Calculations on ordered MgSe$_{0.5}$S$_{0.5}$ (space group P3m1, #156) with r2SCAN shifted to the HSE06 gap yield a direct-transition absorption onset at α = 1 × 10⁴ cm⁻¹ of 3.93 eV, a calculated optical absorption onset relative to E$_{g}$ of 0.07 eV, a direct-transition absorption onset at α = 10 × 10⁴ cm⁻¹ of 5.26 eV, an α$_{dir}$(589 nm) of 0.00 per μm and an ideal solar cell efficiency η (thickness L = 0.5 μm, direct absorption) of 0.1 %.
With r²SCAN, we obtain for YPt$_{2}$AlSi (space group P4/nmm, #129) an unscreened intraband plasma energy of 4.93 eV, a minimum Drude plasma frequency over polarization directions of 3.99 eV, a lowest plasmon energy of 17.43 eV, a plasmonic FOM (−Re ε/Im ε) at 633 nm of 0.64, a solar absorptance of an opaque sample of 38 % and a T$_{vis}$ of a 10 nm film of 42 %.
Calculations on U$_{3}$O$_{6}$S$_{2}$ (space group Amm2, #38) with HSE06 yield a maximum absolute local magnetic moment on U (atomic-sphere integration) of 0.88 μB.
Calculations on Y$_{4}$Pd (space group I-42d, #122) with r²SCAN yield a d$_{NN}$(Y–Pd) of 2.74 angstrom.